Computed values

zinc-blende SiC, niobium on the carbon site, charge state +3, off-site Nb (interstitial–vacancy-like), free-carrier scattering neglected, defect concentration 1×10²⁰ cm⁻³ by PBEsol (partly with r²SCAN force constants) + T-matrix and Boltzmann transport (remark: the same calculation in r2SCAN missed its lab check on dopants that give free carriers; may not be converged in the phonon mesh) -> LTC at room temperature with the defect modelled solely by its mass difference ΔM 197 W/(m K)
alpha-GaN, scandium on the gallium site, neutral defects at 1e20 cm⁻³ by HSE06 (partly with r²SCAN force constants) + T-matrix and Boltzmann transport (remark: the same calculation in r2SCAN missed its lab check; from a small supercell, whose images affect the defect strongly) -> lattice thermal conductivity perpendicular to the c axis at room temperature 181 W/(m K), c-axis lattice thermal conductivity κ_L at room temperature 169 W/(m K)
wurtzite AlN [P63mc], interstitial H, charge +1, no free-carrier scattering, 1e20 defects/cm³, averaged over directions by HSE06 (partly with r²SCAN force constants) + T-matrix and Boltzmann transport (remark: the same calculation in r2SCAN missed its lab check on dopants that give free carriers; the defect's scattering is probably a little low; rough, as an atom is too loosely held to be harmonic) -> lattice thermal conductivity at room temperature with defect scattering from force-constant changes only (defect mass neglected) 134 W/(m K)
cubic BAs [F-43m], molybdenum on the boron site, [defect] = 1×10²⁰ cm⁻³, q = -1, ignoring scattering from mobile carriers by HSE06 (partly with r²SCAN force constants) + T-matrix and Boltzmann transport (remark: the same calculation in r2SCAN missed its lab check on dopants that give free carriers; from a small supercell, whose images affect the defect strongly) -> κ_L (300 K, boundary MFP 20 nm) 17.6 W/(m K), κ_L (300 K, boundary MFP 100 nm) 42.9 W/(m K), κ_L (300 K, boundary MFP 1000 nm) 76.6 W/(m K)
α-Ga2O3 [R-3c], phosphorus on the gallium site, isotropic average, with 1e20 neutral defects per cm³ by HSE06 (partly with r²SCAN force constants) + T-matrix and Boltzmann transport (remark: the same calculation in r2SCAN missed its lab check) -> LTC at room temperature with the defect modelled solely by its mass difference ΔM 14.4 W/(m K), phonon thermal conductivity at room temperature with defect-induced force-constant changes but no mass difference 12.7 W/(m K)
c-BP, interstitial silicon atom, electrically neutral by HSE06 (partly with r²SCAN force constants) + T-matrix and Boltzmann transport (remark: the same calculation in r2SCAN missed its lab check; from a small supercell, whose images affect the defect strongly) -> κ_ph (T = 300 K, n_def = 1 × 10¹⁷ cm⁻³) 532 W/(m K), 300 K lattice thermal conductivity at a defect density of 1E18 cm-3 501 W/(m K), lattice thermal conductivity at room temperature for a defect concentration of 1 × 10¹⁹ cm⁻³ 369 W/(m K), κ_L at room temperature with 1 × 10²⁰ defects/cm³ 182 W/(m K), κ_ph (T = 300 K, n_def = 1 × 10²¹ cm⁻³) 70.0 W/(m K)
alpha-Al2O3 [R-3c], Zr on Al's site, charge +1, no free-carrier scattering, 1e20 defects/cm³, averaged over directions by HSE06 (partly with r²SCAN force constants) + T-matrix and Boltzmann transport (remark: the same calculation in r2SCAN missed its lab check on dopants that give free carriers; the defect's scattering is probably a little low) -> phonon thermal conductivity at room temperature with defect-induced force-constant changes but no mass difference 31.1 W/(m K)
ZnInGaO4 [R3m], vanadium on the gallium site, ordered cell, q = +2, no phonon-electron scattering, n_def = 1e20 cm⁻³, isotropic average by HSE06 (partly with r²SCAN force constants) + T-matrix and Boltzmann transport (remark: the same calculation in r2SCAN missed its lab check on dopants that give free carriers; the defect's scattering is probably a little low; the real, disordered material conducts heat much less well) -> κ_L (300 K, boundary MFP 20 nm) 5.24 W/(m K), κ_L (300 K, boundary MFP 100 nm) 9.36 W/(m K), κ_L (300 K, boundary MFP 1000 nm) 16.0 W/(m K)